Q: What does AM05 give for AsNb5P5Ta in Cm, monoclinic?
A: The calculated band gap is 0.00 eV.

Q: What does PBEsol+D3(BJ) give for AlGa2InO6 in R3, rhombohedral (+3% uniaxial strain along [1-100])?
A: The calculated band gap is 2.46 eV.